- Sc₆ZnS₂ (No. 174): DFT-r2SCAN mean density of states in a window of roughly ±0.4 eV centred on EF 0.902 states/eV per atom, energy per atom referenced to the P6̄2m-ordered phase with 0% unlike pairs -74.20 meV/atom
- Li₃BiO₄ (No. 217): DD-RSH-CAM calculated smallest direct gap 4.159 eV, median energy of optical transitions 10.52 eV